the elementary step MoF6* + Zn* → MoF5* + ZnF* on Mo(110) was studied in harmonic transition-state theory on RPBE//rev-vdW-DF2 (remark: an adsorbed state has a lower form, perhaps behind a barrier; only an estimate, as no saddle converged; further bonds break past the saddle), where its base-10 logarithm of the per-site forward rate constant in s⁻¹ at 200 °C and unit coverages equals 10.4, its base-10 logarithm of the per-site forward rate constant in s⁻¹ at 300 °C and unit coverages equals 11.0 and its base-10 logarithm of the per-site forward rate constant in s⁻¹ at 400 °C and unit coverages equals 11.5.
Within harmonic transition-state theory on optB88-vdW//rev-vdW-DF2, the reaction NH3* → NH2* + H* on Ru(0001) precovered with 2.5 acac per nm² (1.59 nm² cell, acac: acetylacetonate) (remark: the same calculation in rev-vdW-DF2 missed its lab check on clean surfaces' barriers; the barrier may be too high, as the path starts above the reactants' lowest state) is found to have a decadic logarithm of the forward rate coefficient in s⁻¹ at 200 °C of -3.7, a decadic logarithm of the forward rate coefficient in s⁻¹ at 300 °C of -0.6, a decadic logarithm of the forward rate coefficient in s⁻¹ at 400 °C of 1.6, a log10 k_b (s⁻¹ per site, unit coverages) at 300 °C of -0.8 and a log10 of the reactive sticking coefficient at 300 °C, neglecting site blocking by the layer of -5.3.
Within harmonic transition-state theory on rev-vdW-DF2, the surface reaction CH3F_ads → CH3_ads + F_ads on single-crystal Ir(211) (remark: this method missed its lab check on barriers) is found to have a decadic logarithm of the forward rate coefficient in s⁻¹ at 200 °C of 0.7, a decadic logarithm of the forward rate coefficient in s⁻¹ at 300 °C of 2.7, a decadic logarithm of the forward rate coefficient in s⁻¹ at 400 °C of 4.1, a log10 k_b (s⁻¹ per site, unit coverages) at 300 °C of -8.9 and a log₁₀ of the surface reaction probability per collision from the gas phase at 300 °C of -9.2.
Within harmonic transition-state theory on optB88-vdW//rev-vdW-DF2, the surface reaction CHCHCO_ads → CHCHC_ads + O_ads on single-crystal Rh(211) (remark: the same calculation in rev-vdW-DF2 missed its lab check on barriers) is found to have a decadic logarithm of the forward rate coefficient in s⁻¹ at 200 °C of 3.0, a decadic logarithm of the forward rate coefficient in s⁻¹ at 300 °C of 4.7, a decadic logarithm of the forward rate coefficient in s⁻¹ at 400 °C of 5.9 and a log10 k_b (s⁻¹ per site, unit coverages) at 300 °C of 0.7.